compound, space group, functional, energy of formation [eV per atom], observed
RbAgF4, I4/mcm, PBE0, -1.76, -
AgAuF9, Cm, GGA-PBE, -0.81, -
Th2SbON, I-4m2, r²SCANh, -2.51, -
P10Si7Sr, #1, r²SCAN, -0.34, -
KNa2O4V, #31, GGA-PBE, -2.18, -
LiNdO2, #119, r²SCAN, -2.93, -
EuZrNbB6, P6mm, r²SCAN, -0.74, -
Cl4Fe2O, #59, r²SCAN, -1.20, -
H4INO3, #146, r²SCAN+D4, -0.52, H4INO3 (Pna21): formation enthalpy -385.8 kJ/mol (298 K)
Bi3Ga2In4, #166, r²SCAN, 0.13, -
Ca2TiF6, Immm, r²SCAN, -3.89, -
Br6Cu2Sn, #12, HSEsol, -0.60, -
IO2SbSr, #63, HSE, -1.92, -
AgAuBr2, C2/m, r²SCAN+rVV10, -0.23, -
H3InRb2, #164, HSEsol, -0.17, -
Al3BO6, P-1, r²SCAN, -3.01, -